formula & symmetry & case & functional & remark & result \\
\hline
Hf6Ta & I4/mmm & - & mBEEF & doubtful & average DOS within approximately ±0.2 eV of the Fermi level 1.440 states/eV per atom \\
NiFeF6 & R-3 & - & DFT (PBEsol) & - & average DOS within approximately ±0.2 eV of the Fermi level 0.234 states/eV per atom; near-E_F spin polarization 69.77 %; largest local spin magnetic moment μ_spin 3.726 μB \\
Al4PtRh3 & Pmmm & - & r²SCAN-L & - & average DOS within approximately ±0.2 eV of the Fermi level 0.268 states/eV per atom \\
Ni3Te4 & R-3m & with the lattice vectors of Ni3Se4 & r²SCAN+rVV10 & - & average DOS within approximately ±0.2 eV of the Fermi level 0.424 states/eV per atom \\
L12 U3Si & - & - & MS-PBEl & - & average DOS within approximately ±0.2 eV of the Fermi level 1.865 states/eV per atom; average Fermi velocity 1.880 10⁵ m/s; ΔE (vs. Fmmm phase) 32.60 meV atom⁻¹ \\
ZnCo3 & R-3m & - & DFT-LDA & - & average DOS within approximately ±0.2 eV of the Fermi level 1.008 states/eV per atom; average Fermi velocity 2.934 10⁵ m/s; near-E_F spin polarization -56.11 %; largest local spin magnetic moment μ_spin 1.593 μB \\
RuIrMnTi & P4_2/mmc & - & optB86b-vdW & - & average DOS within approximately ±0.2 eV of the Fermi level 0.551 states/eV per atom; near-E_F spin polarization 54.91 %; largest local spin magnetic moment μ_spin 3.273 μB \\
Al6Te2S & C2/m & - & mBEEF & - & average DOS within approximately ±0.2 eV of the Fermi level 0.340 states/eV per atom \\
TiRh5 & Cmmm & - & LAK & - & average DOS within approximately ±0.2 eV of the Fermi level 0.969 states/eV per atom \\
SnCo2Cr & Fm-3m & with the lattice vectors of CrRh2Sn & DFT (PBEsol) & - & average DOS within approximately ±0.2 eV of the Fermi level 0.830 states/eV per atom; average Fermi velocity 1.762 10⁵ m/s; near-E_F spin polarization 76.38 %; largest local spin magnetic moment μ_spin 2.493 μB \\
GaCuAu2 & P4/mmm & - & WC & - & average DOS within approximately ±0.2 eV of the Fermi level 0.274 states/eV per atom; average Fermi velocity 11.13 10⁵ m/s \\
CrW2TiN2 & P4mm & - & DFT-LDA & - & average DOS within approximately ±0.2 eV of the Fermi level 0.330 states/eV per atom \\
SnSrAg2Se4 & I-42m & - & rMS-RPBEl & - & average DOS within approximately ±0.2 eV of the Fermi level 0.031 states/eV per atom \\
Bi3SnGaZn & Imm2 & +6.75% [001]/[100] shear strain & N12 & - & average DOS within approximately ±0.2 eV of the Fermi level 0.169 states/eV per atom \\
Sn4NiPd & P4/mmm & - & DFT (PBEsol) & - & average DOS within approximately ±0.2 eV of the Fermi level 0.409 states/eV per atom \\
Ag3Co3W2 & Amm2 & under 2.5 GPa & r2SCAN meta-GGA & - & average DOS within approximately ±0.2 eV of the Fermi level 0.959 states/eV per atom \\
La2PdCuO6 & R-3 & +2% biaxial strain in the (0001) plane & DFT (PBEsol) & - & average DOS within approximately ±0.2 eV of the Fermi level 0.538 states/eV per atom; strain energy per atom 7.697 meV atom⁻¹; average in-plane normal stress (+ tensile, − compressive) 5.232 GPa \\
NiPrSi & P4/nmm & - & PBEsol+SOC & - & average DOS within approximately ±0.2 eV of the Fermi level 2.462 states/eV per atom; largest local spin magnetic moment μ_spin 1.923 μB; maximum absolute site-resolved orbital moment m_orb 1.464 μB \\
AlRh3La2 & R-3m & - & WC & - & average DOS within approximately ±0.2 eV of the Fermi level 0.413 states/eV per atom \\
TiRhPtCu & Pmmm & at 6 GPa & r2SCAN meta-GGA & - & average DOS within approximately ±0.2 eV of the Fermi level 0.192 states/eV per atom; average Fermi velocity 4.363 10⁵ m/s \\
Ga2AgMg6 & P-62m & - & HISS & - & average DOS within approximately ±0.2 eV of the Fermi level 0.311 states/eV per atom; Hill-averaged shear modulus G_H 28.46 GPa; Young's modulus (Voigt–Reuss–Hill average) 71.74 GPa; elastic tensor component C11 108.2 GPa; elastic tensor component C12 25.09 GPa; elastic tensor component C13 31.83 GPa \\
NiAgCuCa2O2S2 & I-4m2 & - & DFT (PBEsol) & - & average DOS within approximately ±0.2 eV of the Fermi level 0.369 states/eV per atom; near-E_F spin polarization -57.92 %; largest local spin magnetic moment μ_spin 0.269 μB \\
ZnCo2Fe & Fm-3m & - & r²SCAN+SOC & - & average DOS within approximately ±0.2 eV of the Fermi level 0.844 states/eV per atom; largest local spin magnetic moment μ_spin 2.841 μB; maximum absolute site-resolved orbital moment m_orb 0.070 μB \\
Ag2EuSi2 & I4/mmm & +0.8% (110) biaxial strain & r2SCAN meta-GGA & - & average DOS within approximately ±0.2 eV of the Fermi level 1.008 states/eV per atom; near-E_F spin polarization 73.82 %; largest local spin magnetic moment μ_spin 6.408 μB \\